First-principles data

With optB88-vdW, we obtain for CO2 (space group P3221) (at 9 GPa) a H − H(P6222) of -252.4 meV/atom.
With DFT-PBE, we obtain for Sn4Cs2Cl5Br5 (space group No. 8) a Hill shear modulus of 4.97 GPa, an E_Hill of 12.04 GPa, a Poisson's ratio (Hill) of 0.212, a speed of sound (longitudinal, polycrystalline) of 1.901 km s⁻¹ and an isotropic aggregate V_S of 1.149 km s⁻¹.